{"compound": "Np4O4I3Br", "space_group": "I4mm, no. 107", "method": "SevenNet-l3i5 (machine-learned potential)", "remark": "doubtful: it includes the strain energy of another functional's geometry", "enthalpy of formation [eV/atom]": -2.18}
{"compound": "AuCl2", "space_group": "Cmce", "method": "rVV10", "lattice parameter a [Å]": 6.765, "cell length b [Å]": 7.702, "length of lattice vector c [Å]": 5.884, "density [g/cm³]": 5.803, "mean NN distance [Å]": 2.460, "average distance from Cl to its 2 nearest neighbors [Å]": 2.460, "measured": "AuCl2 (phase not stated): density = 5.1 g/cm³ (288 to 298 K)"}
{"compound": "Al2AsSb", "space_group": "Fdd2", "method": "HSE06", "remark": "doubtful", "electron effective mass m* [m0]": 0.32}
{"compound": "Ga2AsSb", "space_group": "P1, no. 1", "method": "r²SCAN", "lattice parameter a [Å]": 4.174, "cell length b [Å]": 7.216, "length of lattice vector c [Å]": 7.230}
{"compound": "Ca2Ag", "space_group": "P-62m, no. 189", "system": "(10-10) facet, 14.1 Å film", "method": "HSE06", "workfunction [eV]": 2.69}
{"compound": "GaBNP", "space_group": "P3m1, no. 156", "system": "neutral B_Ga defect, 36-atom cell, from the pure elements", "method": "PBEsol", "formation energy E_f [eV]": 0.80}
{"compound": "kesterite CZGS", "space_group": "I-4, no. 82", "system": "W_Ge defect, 1 in 4", "method": "r²SCAN", "lattice parameter a [Å]": 5.314, "length of lattice vector c [Å]": 10.55, "average distance from the impurity site to the 4 nearest atoms [Å]": 2.303, "per-atom volume change ΔV/V0 [%]": 0.512}
{"compound": "AgSnAsTe3", "space_group": "P21/m, no. 11", "system": "In_Sn defect, 1 in 4", "method": "r²SCAN", "lattice parameter a [Å]": 8.700, "cell length b [Å]": 4.150, "length of lattice vector c [Å]": 9.939, "average distance from the impurity site to the 10 nearest atoms [Å]": 3.438, "per-atom volume change ΔV/V0 [%]": -0.961}